Compound & Symmetry & Case & Theory & Maximum change in position of a host atom [angstrom] \\
\hline
rhombohedral MgIn2HfO6 & R3, #146 & H_i^{0} defect, 40-atom cell & r2SCAN & 0.268 \\
hexagonal close-packed magnesium & - & H_i^{0} defect, 36-atom cell & r2SCAN & 0.075 \\